formula; space group; functional; result
SrPtB2O6; R-3; AMSET (on r²SCAN's bands); "μe in the photodiode 2.7 cm²/(V s); hole mobility in the photodiode 1.1 cm²/(V s)"
ZnCd2Hg2Se5; I-4m2; r²SCAN+rVV10; magnetic moment per atom 0.00 μB/atom
Nb5Se4; I4/m; DFT-PBEsol; electron-phonon resistivity at 300 K 79.6 uOhm cm
Mn2CaGe2; I4/mmm; DFT-PBEsol; magnetic moment per atom 0.00 μB/atom